r²SCAN+rVV10 gives a free-standing (-101) slab of monoclinic (P21/c) ZrO2 with 8 cation layers (with 3 HF taken up on each face per 35 Å² cell) (remark: not checked against measurements) a layer-averaged cation Bader charge (cation layer 1 from the surface, mean of top and bottom) of 2.74 e, a layer-averaged cation Bader charge (cation layer 2 from the surface, mean of top and bottom) of 2.67 e, a layer-averaged cation Bader charge (cation layer 3 from the surface, mean of top and bottom) of 2.67 e and a layer-averaged cation Bader charge (cation layer 4 from the surface, mean of top and bottom) of 2.67 e.